According to HSE06 on r²SCAN geometries, a Ga atom (bonded to 4 O; to 5 O without the defect; 2.26 Å from the defect) at an O vacancy (charge +2; the missing O was bonded to 2 Ga and 1 Zn; nearest metals Zn at 1.6 Å, Ga at 2.3 Å, Ga at 2.3 Å, Ga at 2.6 Å and Ga at 3.2 Å) in InGaZnO₄ in the amorphous state (remark: such values missed their lab check; a learned potential made the glass) has a ⁷¹Ga quadrupolar coupling constant C_Q of 25.3 MHz.